Calculated properties

## Rh-Pd-Zn-Al compound RhPdZnAl (space group P4mm, #99), -1.5% strain applied along the [110] axis
PET-MAD-S 1.6 (machine-learned potential) results
remark: without LO-TO splitting
highest optical phonon frequency at Γ: 335 cm^-1

## Sb1 Te1 Y2 (space group P4/mmm, #123)
HSE06 results
remark: without LO-TO splitting
highest optical phonon frequency at Γ: 181 cm^-1

## Ir-Ni compound Ir4Ni (space group Immm, #71)
HSE06 results
remark: without LO-TO splitting
highest optical phonon frequency at Γ: 236 cm^-1

## CuInGeTe3Se (space group P1)
PET-OMAD-S (machine-learned potential) results
remark: without LO-TO splitting
highest optical phonon frequency at Γ: 231 cm^-1